β-InSe (P63/mmc), Sn on Se's site by the study of a defect (r²SCAN+rVV10, against HSE06's band edges) => defect's formation energy in mid-gap, under the growth that favours it 1.83 eV